PBEsol run on Al2PAs [P3m1] finished: electron effective mass m* = 0.36 mₑ
PBE run on PbSi6C7 [#119] finished: electron effective mass m* = 0.33 mₑ
LDA run on ordered Ge1.5Si1.5N4 [#6], under +3% shear between [100] and [010] finished: electron effective mass m* = 0.39 mₑ
WC run on PbSnZr2O6 [#123] (remark: doubtful) finished: electron effective mass m* = 0.26 mₑ